Computed values

Task: estimate the r2SCAN meta-GGA result for the (11-20) surface plane of gold cobalt arsenide (AuCoAs2) [#164] (7.7 Å thick) (remark: doubtful: it includes the strain energy of another functional's geometry).
Answer: surface formation energy 0.75 J/m^2